First-principles data

Formula	System	Theory	Remark	Result
parallel-stacked 6-layer WS2 with an AbA BcB AbA BcB AbA BcB sequence	stacking sequence read from the bottom up, capital letters denote anions	optB86b-vdW	not checked against measurements	lattice constant a (taken from the isolated layer and kept fixed) 3.168 angstrom; interlayer binding energy per van der Waals gap 25.13 meV/Å^2; potential step (top vacuum minus bottom vacuum) -57.4 mV; 2D polarization Pz (+z upward, normal to the layers) -0.508 pC/m
SiO2(0001) (α-quartz, 9.7 geminal SiOH/nm²)	etch step (*O)2SiF2 + CH2F2(g) → (*O)SiF3 + *OCH2F (CH2F2 breaking the Si-O back bond), 1.44 nm² surface cell	r2SCAN+rVV10	-	highest occupied level of the slab relative to the vacuum level before reaction -8.17 eV; LUMO level of the slab before the etch step (E_vac = 0) -1.95 eV; difference in outward supercell dipole between the transition state and the starting surface (TS minus surface) 0.15 e Å
amorphous InGaZnO4 cooled from the melt at 3 K/ps	Ga atom (bonded to 5 O; 3.72 Å from the defect) at interstitial H (charge +1; as a hydroxyl; nearest metals Zn at 2.4 Å, Zn at 2.4 Å, In at 2.5 Å, Ga at 2.6 Å and Ga at 2.9 Å)	r²SCAN	such values missed their lab check; a learned potential made the glass; includes a lasting rearrangement of the glass	⁷¹Ga NMR quadrupolar coupling parameter C_Q -7.4 MHz; quadrupole asymmetry parameter η 0.62
otherwise H-covered Si(001)-2×1	reaction H2O(g) → OH* + H* (dissociative adsorption) at neighbouring atoms of two dimers in one row (bare Si and bare Si), 2.36 nm² cell	HSE06-D3(BJ)//r2SCAN+rVV10	not checked against measurements	precursor-state adsorption energy before reaction (negative = bound) -0.69 eV; reaction energy ΔE, separated reactants → product -2.78 eV
Mo(CH3)Cl* → Mo(CH3)* + Cl* on Mo(321)	-	harmonic transition-state theory on RPBE//rev-vdW-DF2	-	log10 k_fwd (s⁻¹) at 200 °C 12.6; log10 k_fwd (s⁻¹) at 300 °C 12.6; log10 k_fwd (s⁻¹) at 400 °C 12.7; log10(k_rev/s⁻¹) at 300 °C, per site at unit coverages 8.8
m-hafnia	titanium dopant on a hafnium site complexed with an oxygen vacancy, charge -1, spin 1/2, on the O site with 3 Hf at a mean 2.08 Å, about C1 symmetry, nucleus: Hf with 7 O at 2.05 to 2.24 Å, 3.55 Å from the atom with the most spin	PBEsol on HSE06 geometries	-	integrated spin magnetization in the atom's Voronoi volume 0.007 electrons
amorphous Al2O3 with 7.2 OH/nm²	reaction O-H* + HfCpCl3 → O-HfCl3* + CpH (HfCpCl3 = trichloro(cyclopentadienyl)hafnium), surface cell area 1.11 nm², p = 10 Pa	transition-state theory on HSE06-D3(BJ)//r2SCAN+rVV10	r2SCAN+rVV10 missed its lab check on sticking probabilities; a higher saddle may lie on the way; includes a surface proton's move; one patch of a glass that a learned potential made; other bonds change too; the slab has a lower form; with estimated vibrations	log10 of the site-normalised net rate (s⁻¹) at 150 °C, parallel reactions not considered -1.7; log10 of the site-normalised net rate (s⁻¹) at 250 °C, parallel reactions not considered 0.9; log10 of the site-normalised net rate (s⁻¹) at 350 °C, parallel reactions not considered 2.5; log10 of the site-normalised net rate (s⁻¹) at 450 °C, parallel reactions not considered 2.4
*BH2N(C(CH3)(NCH3))(CH3) → *Me-amd + *BH2 over Ru(10-11)	Me-amd: N,N'-dimethylacetamidinate	optB88-vdW//rev-vdW-DF2	the same calculation in rev-vdW-DF2 missed its lab check	activation energy from the adsorbed reactant 1.16 eV; transition-state level on the energy profile, with the gas-phase reactant as zero -2.41 eV